Computed values

Calculations on Ga2AlAs2Sb [I-4m2] with HSE06@PBE yield a calculated smallest direct gap of 0.794 eV.
With mBJ, we obtain for lithium strontium orthosilicate [No. 152] (+3.38% shear deformation between [11$\bar{2}$0] and [1$\bar{1}$00]) a mean electron effective mass of 0.71 m_e.